First-principles data

Crystal	System	Theory	Remark	Quadrupole coupling C_Q of ¹⁷O [MHz]
amorphous InGaZnO4 of low density (5.24 g/cm³)	O atom (bonded to 2 Ga and 1 Zn; 3.32 Å from the defect) at interstitial H (charge -1; as H on metal; nearest metals Zn at 1.8 Å, In at 1.9 Å, In at 2.8 Å, Ga at 2.8 Å and In at 3.1 Å)	HSE06 on r2SCAN geometries	such values missed their lab check; a learned potential made the glass; usually not the lowest form at this charge	5.28